Computed values

Within optB88-vdW, C$_{2}$CuN$_{2}$Se$_{2}$ (space group #12) is found to have a magnetic moment of 0.00 μB/atom.
Within PBEsol, fcc Co (spin arrangement: tetrahedral) is found to have a magnetic moment of 0.00 μB/atom. When Co (fcc, Fm-3m) is measured, the saturation moment per atom is 1.74 μB (saturation magnetization).
Within PBEsol, TiTe$_{3}$ (space group #123) (+2% biaxial strain parallel to (110), zero out-of-plane strain) is found to have a magnetic moment of 0.47 μB/atom.
HgCr$_{2}$O$_{4}$ (space group #141) was studied in LDA, where its magnetic moment equals 0.00 μB/atom.
KOsOCl4 (space group C2/m) (-1.6% uniaxial strain along [010]) was studied in rev-vdW-DF2, where its magnetic moment equals 0.12 μB/atom.
Within SCAN, CrAlF$_{6}$ (space group #225) (with the lattice vectors of MoAlF$_{6}$) is found to have a magnetic moment of 0.38 μB/atom.
Within LDA, Rh$_{4}$NiCu (space group #156) is found to have a magnetic moment of 0.19 μB/atom.
Within PBEsol, IrCo$_{4}$ (space group #12) (-1.6% [100] uniaxial strain) is found to have a magnetic moment of 1.16 μB/atom.